Computed values

Q: What does rev-vdW-DF2//r2SCAN+rVV10 give for the reaction Hf* + 4 F* + 2 Ga(NMe2)3(g) → HfF2(NMe2)2(g) + 2 GaF(NMe2)2(g) at the added Hf atom (originally bonded to 6 F) on (100) HfF₄ with one additional HfF₄ unit (1.52 nm² supercell) (remark: r2SCAN+rVV10 missed its lab check on which materials etch)?
A: The energy change of the overall reaction per etched atom is 2.16 eV.

Task: estimate the optB88-vdW//rev-vdW-DF2 result for Hf(N(CH₃)₂)* + H* → Hf* + HN(CH₃)₂* on Hf/N-terminated HfN(100) (remark: the same calculation in rev-vdW-DF2 missed its lab check; the saddle is only one stage's, and another may be higher; DFT didn't follow the whole path).
Answer: transition-state energy relative to the separately adsorbed reactants 1.99 eV

Task: estimate the ωB97M-V//ωB97X-D3(BJ) result for the protonolysis reaction BBr₂F(g) + HF(g) → BBrF₂(g) + HBr(g).
Answer: Eckart tunneling correction factor for the highest transition state at 100 °C 1.8, Eckart tunneling correction factor for the highest transition state at 200 °C 1.4, Eckart tunneling correction factor for the highest transition state at 300 °C 1.3 and Eckart tunneling correction factor for the highest transition state at 400 °C 1.2

Q: What does r2SCAN+rVV10 give for Li-substituted m-phase HfO₂ (P21/c) with a Li cation fraction of 6.25% and a compensating O-vacancy fraction of 4.69% (stress-free, Hf₃₀Li₂O₆₁ SQS supercell, one configuration)?
A: The crystallographic density is 9.624 g/cc and the effective polar phonon wavenumber is 346 cm^-1.

Task: estimate the ωB97X-D3(BJ) result for the gas-phase reaction HfCp2Cl2 + cyclo[NHSiH2NHSiH2] → Hf(NHSiH2NHSiH2(cyclo[CHCHCHCHCH]))CpCl2 (second reactant: a molecular model of a silazane ring of two Si; surface modeled: silicon nitride) (remark: another of the model's groups binds in the highest saddle, which may lie too low; a structure keeps a stray imaginary mode).
Answer: vibrational zero-point component of Δ‡H on the singlet PES referenced to the separated reactants 8.4 kJ/mol

Q: What does PBEsol ΔSCF on r2SCAN+rVV10 geometries give for a surface O atom (bonded to H, and to C of the adsorbate; accepting an H bond from O, donating an H bond to O; 1.4 Å above the adsorbate-free surface's top heavy atom) beside reacted acetone (turned into C3H7O2 (with OH from the slab, on Ti)) on hydroxylated anatase TiO₂(001) surface (4.7 terminal OH/nm²) (adsorption density 0.78 nm⁻²) (remark: the real surface's full reconstruction is left out; other products may be lower)?
A: The binding energy Eb of the oxygen 1s level with respect to the vacuum level of the surface without adsorbates (calibrated to one measured line) is 538.31 eV and the ΔBE(O 1s) vs. the substrate peak is 2.62 eV.

Q: What does PBEsol on HSE06 geometries give for a boron-on-silicon substitution neighboring lithium at an interstitial site in alpha-quartz SiO₂ in No. 154 (charge -1, spin 1/2, about C1 symmetry, nucleus: O with 2 Si at 1.60 to 1.66 Å, 1.66 Å from the atom with the most spin) (remark: this charge is never the stable one)?
A: The ¹⁷O A_iso is -20.7 MHz, the ¹⁷O anisotropic hfi parameter (A∥ − a)/2 is -1.94 MHz, the ¹⁷O NQCC is -5.23 MHz and the atomic spin population (Voronoi partitioning) is 0.017 electrons.

Q: What does PBEsol give for interstitial nickel (Niᵢ) diffusion in MgO in No. 225 (path: the lowest for long-range travel, charge +2) (remark: a rival form or path lies close; not checked against measurements)?
A: The migration volume (positive if pressure raises the barrier) is 0.4 Å^3.

Q: What does r2SCAN+rVV10//rev-vdW-DF2 give for Si₃H₈ adsorbed on Ni-terminated δ-Ni₂Si(100) (axes b < a < c) precovered with 13.4 Si per nm² (supercell area of 1.05 nm²) (remark: the same calculation in rev-vdW-DF2 missed its lab check on clean surfaces; an adsorbate has partly split; it may split as it lands; it binds differently on the clean surface)?
A: The E_ads − E_ads(clean surface), positive if weaker is 3.35 eV.

Task: estimate the HSE06 on r2SCAN geometries result for a Ga atom (bonded to 4 O; 3.48 Å from the defect) at an O vacancy holding one H (charge +1; as H on metal; the missing O was bonded to 1 In and 2 Ga; nearest metals Ga at 1.6 Å, Ga at 2.0 Å, In at 2.5 Å, Ga at 3.3 Å and Ga at 3.6 Å) in amorphous In-Ga oxide (In:Ga = 1:5) (remark: such values missed their lab check; a learned potential made the glass).
Answer: ⁷¹Ga quadrupolar coupling constant C_Q -15.2 MHz

Task: estimate the HSE06 result for the H-decorated V_N near the interface between Si₃N₄ and the polar Al₀.₂₅Ga₀.₇₅N surfaces (1.4 Å from interface 1 on the Al₀.₂₅Ga₀.₇₅N side, metal-face Al₀.₂₅Ga₀.₇₅N(0001) in contact with Si₃N₄) (remark: one site in one model; shallow levels aren't counted; the passivant doesn't stay bonded at the defect; its depth differs with its charge).
Answer: lowest-energy charge state with the Fermi level at the Al₀.₂₅Ga₀.₇₅N valence band edge 4 e and equilibrium charge state with EF at the conduction band edge of Al₀.₂₅Ga₀.₇₅N 0.00 e

Task: estimate the harmonic transition-state theory on rev-vdW-DF2 result for CH₃NCCH(ads) → CH₂NCCH(ads) + H(ads) on Al/Cu-terminated θ-CuAl₂(101) (remark: this method missed its lab check on barriers).
Answer: log10 of the forward rate constant in s⁻¹ at 200 °C 1.9, log10 of the forward rate constant in s⁻¹ at 300 °C 3.9, log10 of the forward rate constant in s⁻¹ at 400 °C 5.2 and log10 of the reverse rate constant in s⁻¹ at 300 °C, per site at unit coverages 8.1

Task: estimate the LAK on r2SCAN geometries result for an O atom (bonded to 2 In and 2 Zn; 3.71 Å from the defect) at an O vacancy (charge 0; the missing O was bonded to 2 In and 1 Ga; nearest metals In at 1.6 Å, Ga at 1.7 Å, In at 2.4 Å, Zn at 3.3 Å and In at 3.6 Å) in amorphous mixed oxide of indium, gallium and zinc in the atomic proportions 5:1:6 (remark: such values missed their lab check; a learned potential made the glass; it may ionize in a larger cell).
Answer: ¹⁷O quadrupole coupling constant (C_Q) 4.34 MHz

Task: estimate the r2SCAN ΔSCF on HSE06 geometries result for an Al atom (bonded to 1 H at 1.76 Å and 4 O at 1.78 to 1.96 Å; bonded to the added H; 1.6 Å into the amorphous Al2O3 from the interface at the Si face (0001) of 4H-SiC) at interstitial H (charge -1; 2.8 Å into the amorphous Al2O3 from the interface at the Si face (0001) of 4H-SiC) in a stack of Al2O3 on 4H-SiC(0001) (remark: atoms' shifts narrowly missed their lab check; one small model of the interface; includes a wider rearrangement of the stack; atoms move off their sites; the frozen core made Al's shifts 12% off in test molecules).
Answer: EB(Al 2p, with defect) − EB(Al 2p, same atom without defect) -1.12 eV

Q: What does LAK on r2SCAN geometries give for an O atom (bonded to 1 Ga and 3 Zn; 3.62 Å from the defect) at interstitial H (charge -1; as a hydroxyl; nearest metals Ga at 2.5 Å, Zn at 2.6 Å, Zn at 2.8 Å, Zn at 2.8 Å and Ga at 3.1 Å) in a-GaZnO (Ga:Zn = 1:1) (remark: such values missed their lab check; a learned potential made the glass; metals trap two of the electrons; includes a lasting rearrangement of the glass)?
A: The ¹⁷O quadrupole coupling constant (C_Q) is 2.81 MHz.

Task: estimate the rev-vdW-DF2//r2SCAN+rVV10 result for the ligand transfer F* + TiBr4 → Br* + TiFBr3, which hands Br to a top La atom (originally bonded to 9 F) on LaF₃ (0001) surface (1.33 nm² supercell) (remark: not checked against measurements; other bonds change too).
Answer: E_rxn, isolated reactants to isolated products -0.27 eV, energy change from the separated reactants to the products as adsorbed, desorption not included -1.26 eV and desorption energy of the volatile product 0.99 eV

Task: estimate the r2SCAN+rVV10 result for MeOH adsorbed on Ge(111), with one Cl on each top Ge atom (non-dissociative adsorption, θ = 0.80 nm⁻²).
Answer: surface deformation energy 0.00 eV, energy cost of distorting the adsorbate from its free geometry to its adsorbed geometry 0.00 eV, adsorbate-surface interaction energy E_int at the adsorbed geometry -0.22 eV, nonlocal dispersion contribution to the adsorption energy -0.11 eV, change in zero-point energy upon adsorption 0.02 eV and harmonic wavenumber of the highest-frequency adsorbate mode 3791 cm^-1

Q: What does r2SCAN+rVV10 give for one Ni adatom on the Au(111) surface biaxially compressed by 1.5%?
A: The nearest-neighbor Au distance at the saddle point of the minimum-barrier hop is 2.44 angstrom, the elevation above the unadsorbed surface's outermost atom at the activated state of the easiest hop is 1.77 angstrom, the Bader partial charge at the lowest-barrier hop's transition state is 0.41 e and the unsigned Hirshfeld spin moment of the adatom in the transition state for the easiest hop is 1.14 Bohr magnetons.

Q: What does harmonic transition-state theory on r2SCAN+rVV10//rev-vdW-DF2 give for the reaction Ti(NH3)CpCl* → Ti(HCl)(NH2)(Cp)* on N/Ti-terminated TiN(100) (remark: the same calculation in rev-vdW-DF2 missed its lab check on barriers; the path's real top is probably higher; probably too high; only an estimate, as no saddle converged)?
A: The log10 of the forward rate constant in s⁻¹ at 200 °C is -19.9, the log10 of the forward rate constant in s⁻¹ at 300 °C is -14.2 and the log10 of the forward rate constant in s⁻¹ at 400 °C is -10.2.

Task: estimate the harmonic transition-state theory on rev-vdW-DF2 result for the loss of one I atom from adsorbed CH₃CH₂I to the Rh(111) surface, leaving C₂H₅* and I*, at a chlorine precoverage of 6.0 atoms per nm² (supercell area of 1.01 nm²) (remark: this method missed its lab check on clean surfaces' barriers; any barrier to entering the layer is left out).
Answer: log10(reaction probability per collision from the gas) at 300 °C, site blocking by the layer ignored -3.2

Task: estimate the PW6B95-D3(BJ)//ωB97X-D3(BJ) result for the gas-phase oxidative addition Ru(cod)(CO)2 + H2O → RuH(cod)(OH)(CO)2 (cod: 1,5-cyclooctadiene) (remark: the same calculation in ωB97M-V missed its lab check on transition metals' reaction enthalpies).
Answer: enthalpy change of the reaction at 298 K -16.9 kJ/mol

Task: estimate the ωB97M-V with measured sublimation enthalpies and rev-vdW-DF2's formation energy of the solid result for the reaction Ni(EtCp)2(g) + Si2H6(g) → NiSi2(s) + 2 cyclo[C(CHCH3)CHCHCHCH](g) + 4 H2(g) (remark: this method missed its lab check).
Answer: change in enthalpy on reaction, ΔH, at 298 K 0.02 eV

Task: estimate the r2SCAN + transition-state theory result for H at an interstitial site in amorphous Sn-Zn oxide (Sn:Zn = 1:2 at. ratio) (number of atoms: 154, sample index: 6) (remark: a learned potential made the glass; not checked against measurements).
Answer: ratio of proton to deuteron diffusion coefficients at 100 °C 3.0, ratio of proton to deuteron diffusion coefficients at 200 °C 2.3, ratio of proton to deuteron diffusion coefficients at 300 °C 2.0 and ratio of proton to deuteron diffusion coefficients at 400 °C 1.8

Q: What does RPBE on rescaled PBEsol geometries give for the solute element Mn at the (0001)-oriented free surface of Ru in No. 194 (dense-packed B step with triangular microfacets, non-reconstructed (01-19) vicinal with an A-B-A-B step sequence and 10.5 Å mean step spacing, hcp-site Mn_ad on the terrace, one every 8.1 Å of step)?
A: The local magnetic moment on Mn is 3.8 Bohr magnetons.